the reaction TaCp(NH)(CO)* → TaCpN(CO)* + H* on N-terminated ε-TaN(10-11) was studied in rev-vdW-DF2 (remark: this method puts whole depositions too far uphill), where its reaction energy with each species adsorbed separately equals -0.26 eV.
C at the Σ = 9 (114)[1-10] symmetric tilt grain boundary in fcc Cu (interstitial solute, 3.69×10¹⁴ atoms/cm²) was studied in r2SCAN + Landauer transport (remark: this method missed its lab check on pure metals' clean boundaries; a lower structure may exist; the solute changed the boundary's structure; may not be converged), where its solute-induced increase in specific grain boundary resistance equals 0.285 fΩ m², its resistance-area product equals 0.403 fΩ m², its mean reflection coefficient for electrons equals 31.3 % and its Landauer conductance divided by cross-sectional area equals 0.7776 ×10¹⁵ S/m².
thermal atomic layer deposition of TiSi2 on the Si-terminated (111) surface of C54-TiSi2 by sequential exposure to TiI4, SiH4 and H2 (doses: 10 Pa for 2 s then 100 Pa for 10 s then 100 Pa for 10 s, with 5 s purges) was studied in a mean-field microkinetic model on RPBE//rev-vdW-DF2 (worse than guessing on published processes) (remark: this model missed its lab check; some by-products' volatility is assumed; saturation is unsure, as dense layers rebuild the surface; no growth of TiSi2; that may be false, as this functional puts deposition too far uphill), where its net Si GPC at 100 °C equals 0.00 atoms/nm², its net Ti GPC at 100 °C equals 0.00 atoms/nm², its net Si GPC at 200 °C equals 0.00 atoms/nm², its net Ti GPC at 200 °C equals 0.00 atoms/nm², its net Si GPC at 300 °C equals 0.00 atoms/nm² and its net Ti GPC at 300 °C equals 0.00 atoms/nm².
Within detailed balance with unit sticking on r2SCAN+rVV10//rev-vdW-DF2, dmbd adsorbed on Ru(0001) (dmbd: 2,3-dimethylbutadiene) (remark: the same calculation in rev-vdW-DF2 missed its lab check on binding energies) is found to have a log10 of the thermal desorption rate constant k_des in s⁻¹ at 200 °C of -13.4, a log10 of the thermal desorption rate constant k_des in s⁻¹ at 300 °C of -7.8 and a log10 of the thermal desorption rate constant k_des in s⁻¹ at 400 °C of -3.9.
dissociation of adsorbed SiCl2F into adsorbed SiClF and an adsorbed Cl atom on Si-terminated PtSi(011) (axes b < a < c) was studied in harmonic transition-state theory on optB88-vdW//rev-vdW-DF2 (remark: the same calculation in rev-vdW-DF2 missed its lab check on barriers), where its 200 °C forward rate constant, log10(k/s⁻¹) equals 8.6, its 300 °C forward rate constant, log10(k/s⁻¹) equals 9.3, its 400 °C forward rate constant, log10(k/s⁻¹) equals 9.8 and its log10 of the reverse rate coefficient in s⁻¹ per surface site at 300 °C, for unit coverages of the reacting species equals 6.7.
Within r2SCAN, an extra Ga atom in amorphous SiO2 of ordinary density, built by bond switching (charge 0, mean over cells' lowest sites) (remark: the glass is a bond-switching model) is found to have an electrons lost by Ga according to Bader charge analysis of 0.28 e and a M_tot of 1 μ_B.
the reaction Al(acac)(CH3)* → Al(acac)* + CH3* on Mo(321) (acac: acetylacetonate) was studied in rev-vdW-DF2, where its Al-C bond length in the transition state (breaking bond) equals 2.55 Å, its modulus of the imaginary harmonic frequency of the transition structure on a rigid slab equals 33 cm⁻¹, its net Bader charge on the adsorbate in the activated complex equals -0.58 e and its ZPE(TS) − ZPE(reactant state) equals -0.03 eV.
A Se substitutional on Si (Se_Si) in B20 ruthenium monosilicide (best-case growth conditions for incorporation, μ_Se = -0.78 eV and μ_Si = -1.32 eV with the elemental standard states as zero) was studied in r2SCAN with HSE06 band edges + a hydrogenic model with r2SCAN's band mass (remark: an unsure finite-size correction; not checked against measurements), where its defect formation energy at the valence band maximum (q = +1) equals 2.01 eV and its defect formation energy at the valence band maximum (q = 0) equals 2.74 eV.
Within r2SCAN+rVV10, the reaction [C6H6N]* + Ru(tmm)(CO)3 → [C6H6N]Ru(tmm)(CO)2* + CO (Ru(tmm)(CO)3 = tricarbonyl(trimethylenemethane)ruthenium) at a full inhibitor layer of aniline (bound by aniline → C6H6N* + H*; 1.4 per nm²) on dried amorphous SiO2, with strained, exposed Si and 1.4 free OH per nm² (1.45 nm² cell) (remark: an unconfirmed saddle; one patch of a glass that a learned potential made; the slab has a lower form) is found to have a Bader charge of the reacting N atom at the transition state of -1.60 e, a Bader charge of the reacting Ru atom at the transition state of 0.84 e and a Bader charge of the reacting C atom at the transition state of 1.13 e.
Within HSE06 on r2SCAN+rVV10 geometries, the polar Pca2₁ phase of Hf0.5Zr0.5O2 with 12.5 cat.% Y and 12.5 cat.% Nb (mechanically free, single SQS configuration Hf12Zr12Y4Nb4O64, uniform polarization flip, spacer layers turn polar and polar layers turn into spacers) (remark: another path to the same state is lower) is found to have a calculated band gap Eg (at the transition state) of 5.06 eV.
Al(C2H5)F* dissociation to AlF* + C2H5* on RuAl(100)-Al was studied in optB88-vdW//rev-vdW-DF2 (remark: the same calculation in rev-vdW-DF2 missed its lab check), where its transition-state energy relative to the adsorbed reactant equals 0.47 eV.
wurtzite Al0.67Sc0.33N with C on 4.17% of the anion sites and O on 4.17% of the anion sites (stress-free, one quasi-random Al32Sc16C2N44O2 cell) was studied in r2SCAN+rVV10, where its vL along c at constant D equals 8.85 km/s.
Within PBEsol on HSE06 geometries, the vacancy–vacancy complex (V_Al–V_O) in θ-alumina [C2/m] (q = +2, S = 3/2, Al site (4 O neighbors, d_avg = 1.77 Å) and O site (3 Al neighbors, d_avg = 1.83 Å), near-Cs symmetry) (remark: the ground state is unsure) is found to have a total aluminum spin population of -0.03 electrons and a total oxygen spin population of 3.03 electrons.
Within rev-vdW-DF2//r2SCAN+rVV10, the reaction [C4H7O]* + MoF6 → F* + [C4H7O]MoF5* at a full inhibitor layer of butanal (bound by butanal → C4H7O* + ½ H2; 5.6 per nm²) on bare TiN(100) surface (1.78 nm² periodic slab model) (remark: not checked against measurements; from a constrained structure, not a true saddle; the top may be a constrained point on the way into the layer) is found to have a transition-state energy relative to the separated reactants of 0.24 eV.
Within HSE06 (partly with r2SCAN force constants) + T-matrix and Boltzmann transport, a W substitutional on B (W_B) in c-boron phosphide (charge -1, defect conc. 1E20 cm-3, w/o free-carrier scattering) (remark: the same calculation in r2SCAN missed its lab check on dopants that give free carriers; from a small supercell, whose images affect the defect strongly) is found to have a lattice thermal conductivity at room temperature with defect scattering from the mass difference only of 133 W/(m K) and a κL (300 K, defect IFC perturbation only) of 236 W/(m K).
the gas-phase oxidative addition CuCl + NH3 → CuH(NH2)Cl was studied in transition-state theory with Eckart tunneling on CCSD(T)//ωB97X-D3(BJ) (remark: the same calculation in ωB97M-V missed its lab check on rates; needs a change of spin, so may be far slower; may be far slower at low pressure; the pair may be trapped as a complex; a path in another spin may be far faster; its basis overbinds saddles with such heavy atoms, so the barrier is probably too low), where its log₁₀ k∞ at 100 °C (triplet PES, k∞ in cm³ molec⁻¹ s⁻¹) equals -49.2, its log₁₀ k∞ at 200 °C (triplet PES, k∞ in cm³ molec⁻¹ s⁻¹) equals -41.4, its log₁₀ k∞ at 300 °C (triplet PES, k∞ in cm³ molec⁻¹ s⁻¹) equals -36.2 and its log₁₀ k∞ at 400 °C (triplet PES, k∞ in cm³ molec⁻¹ s⁻¹) equals -32.5.
Within G0W0@r2SCAN + r2SCAN relaxation energies, Sc on Si's site in beta-Si3N4 [P63/m] (remark: less sure for a partly filled d or f shell; a charge may not be stable; the carriers may be the host's own; the host's gap may be too narrow; not converged with the cell's size; not checked against measurements) is found to have an E(-/2-) - E_VBM of 6.39 eV.
Within B2GP-PLYP-D3(BJ)//ωB97X-D3(BJ), the gas-phase dissociative electron attachment e⁻ + Ge(OH)(acac) → Ge(acac) + OH⁻ (acac: acetylacetonato) (remark: not checked against measurements) is found to have a 0 K thermochemical threshold energy of 2.72 eV.
Within r2SCAN+rVV10, t-phase Hf0.5Zr0.5O2 (space group P42/nmc) with 6.25 cation% Ti (film constrained in plane to the (111) net of the polar phase, biaxially strained by -1%, own lowest-energy orientation, alloy modeled by one Hf15Zr15Ti2O64 SQS) (remark: the tetragonal cell is distorted, and is tetragonal only on average) is found to have an average volume per cation of 33.52 Å^3 and a σ∥ (mean in-plane stress, tensile positive) of 0.0 GPa.
gaseous CuCl(PMe3) (name: chloro(trimethylphosphine)copper) was studied in B2GP-PLYP-D3(BJ)//ωB97X-D3(BJ) (remark: not checked against measurements; the double hybrid and the other functionals disagree), where its adiabatic IP equals 9.26 eV.
Within LAK + Boltzmann transport with a constant mean free path, YB4 (yttrium tetraboride) [P4/mbm] (r2SCAN-optimized geometry) (remark: the same calculation in r2SCAN missed its lab check; so anisotropic that a polycrystal's value can lie far from the mean) is found to have an apparent charge-carrier density from the modulus of the mean Hall constant at 295 K of 1.00 ×10²² cm⁻³ and a ratio of Hall mobility to mean free path (in nm) at 295 K of 2.04 cm2/V·s.
Within HSE06 + Boltzmann transport with a constant mean free path, La2TeI2 [R-3m] (r2SCAN-optimized geometry) (remark: the same calculation in r2SCAN missed its lab check; without dispersion, so weakly bound layers or chains may lie too far apart; the mean Hall coefficient's sign depends on the scattering that is assumed; so anisotropic that a polycrystal's value can lie far from the mean; numerically unsure, as it hardly conducts in one direction) is found to have an initial slope dρ_H/dB of the ordinary Hall resistivity for B ∥ a at 295 K (negative if electron-like) of -17.8 ×10⁻¹⁰ m³/C, a low-field ordinary RH (295 K, H ∥ c) of -9.49 ×10⁻¹⁰ m³/C and an ordinary ⟨RH⟩ (295 K, B → 0, orientation average) of -15.1 ×10⁻¹⁰ m³/C.
an unsupported (112) nanosheet comprising 8 cationic layers of t-ZrO2 (P42/nmc) (indices based on a 3.6 × 3.6 × 5.2 Å unit cell, bare surfaces) was studied in r2SCAN+rVV10 (remark: not checked against measurements; it may have no barrier to the lower form; only metastable), where its mean cation Bader charge QB in cation layer 1 from the surface, averaged over the upper and lower faces equals 2.60 e, its mean cation Bader charge QB in cation layer 2 from the surface, averaged over the upper and lower faces equals 2.68 e, its mean cation Bader charge QB in cation layer 3 from the surface, averaged over the upper and lower faces equals 2.69 e and its mean cation Bader charge QB in cation layer 4 from the surface, averaged over the upper and lower faces equals 2.69 e.
Within r2SCAN, substitutional Mo (Mo_C) in C (carbon) [Fd-3m] (spin magnetic moments of 2 and 1 μB in charge states 0 and -1, respectively) (remark: this method missed its lab check) is found to have an E(0/-) - E_VBM of 3.54 eV and an E_CBM - E(0/-) of 0.82 eV.